First-principles data

r2SCAN gives ReB (No. 187) a calculated band gap E_g of 0.0 eV.
HSE06 predicts that Cs₄RbI₅ (No. 87) has a calculated band gap E_g of 4.9 eV.